InGaSnO₅ (space group P2/m, no. 10) / DFT (r2SCAN) / κ_L along a at 300 K (BTE, r2SCAN) 9.35 W/(m K) / lattice thermal conductivity along the b axis at 300 K (BTE, r2SCAN) 24.47 W/(m K) / phonon thermal conductivity along the c axis at 300 K from r2SCAN Boltzmann transport calculations 7.90 W/(m K) / phonon mean free path at 50% cumulative lattice thermal conductivity at 300 K (BTE, r2SCAN) 92.8 nm / isotropic average of the lattice thermal conductivity tensor at 300 K without isotopic disorder (phonon Boltzmann equation, r2SCAN meta-GGA) 14.23 W/(m K) / proportion of heat-carrying phonon scattering due to four-phonon interactions in an r2SCAN BTE calculation at 300 K 5.0 %
Ba₃Ir₂O₉ (space group R3̄c, no. 167) / DFT (r2SCAN) (remark: without scattering by spins) / κ_L along a at 300 K (BTE, r2SCAN) 2.03 W/(m K) / lattice thermal conductivity along the b axis at 300 K (BTE, r2SCAN) 2.03 W/(m K) / phonon thermal conductivity along the c axis at 300 K from r2SCAN Boltzmann transport calculations 1.96 W/(m K) / isotropic average of the lattice thermal conductivity tensor at 300 K without isotopic disorder (phonon Boltzmann equation, r2SCAN meta-GGA) 2.02 W/(m K) / κ_L along the highest-κ direction at 300 K (r2SCAN, BTE) 2.03 W/(m K)